Simulation summary

Calculations on C14H12Br2S3 (P21212) with DFT-HSE06 yield a calculated band gap E_g of 4.50 eV. With r2SCAN+rVV10 shifted to the HSE06 gap, we obtain for Sr₂Se₃ (C2/c) a n(0) of 2.62, a clamped-ion dielectric permittivity ε(∞) of 6.87, a refractive index at 589 nm of 3.07, an optical birefringence (λ → ∞) of 0.996, a Δn at 589 nm of 1.786 and a direct absorption onset at α = 1 μm⁻¹ of 2.59 eV. Calculations on CsAgF₅ (Immm) with DFT-r2SCAN yield a calculated smallest direct band-gap energy E_g,dir of 0.22 eV. Calculations on Ag₇Se (Fm3̄m) with DFT-r2SCAN yield a real relative permittivity (n² − k²) at 633 nm of -19 and an imaginary permittivity ε″ at 633 nm of 15.